Computed values

TaSiC<sub>2</sub> [P3m1], ε<sub>biax</sub> = -0.5% in the (0001) plane by DFT (PBE) -> strain perpendicular to the (0001) plane 0.279 %
delafossite silver indium oxide, ε<sub>biax</sub> = +1% in the (0001) plane by DFT (PBEsol) -> strain perpendicular to the (0001) plane -0.572 %
hexagonal Sb2Te [P-3m1], -1% biaxial strain in the (0001) plane by PBE+D3(BJ) -> strain perpendicular to the (0001) plane 1.132 %
Sn<sub>2</sub>S<sub>2</sub>SeTe [P3m1], ε<sub>biax</sub> = -0.75% in the (0001) plane by PBE+D3(BJ) -> strain perpendicular to the (0001) plane 0.639 %
RuCo<sub>5</sub> [P-3m1], ε<sub>biax</sub> = -1.2% in the (0001) plane by DFT (PBE) -> strain perpendicular to the (0001) plane 0.768 %
ordered MoSe<sub>0.5</sub>Te<sub>1.5</sub> [P3m1], ε<sub>biax</sub> = -1.5% in the (0001) plane by PBE+D3(BJ) -> strain perpendicular to the (0001) plane 0.689 %
dolomite-type SrB<sub>2</sub>SnO<sub>6</sub>, ε<sub>biax</sub> = +2% in the (0001) plane by DFT (PBE) -> strain perpendicular to the (0001) plane -2.302 %
Sn3C2Ge [P63mc], -2.25% biaxial strain in the (0001) plane by r2SCAN meta-GGA -> strain perpendicular to the (0001) plane 0.982 %